Within HSE06 ΔSCF on r2SCAN+rVV10 geometries, an N atom (in C4H12NOSi; bonded to 2 C and Si; accepting an H bond from O) of the adsorbed product of the step O-SiMe2(NMe2)* + N2O → O-SiMe(NMe2)(OMe)* + N2 (earlier: SiMe2(NMe2)2 binds at O-H and loses NMe2 as HNMe2) on α-cristobalite SiO2(101) with 4.9 single silanols per nm² (coverage 0.61 per nm²) (remark: its lab check passed, but had no case like this; the product may have lower forms) is found to have an E_B(N 1s) (adsorbate-free surface E_vac = 0, calibrated to one experimental line) of 404.71 eV.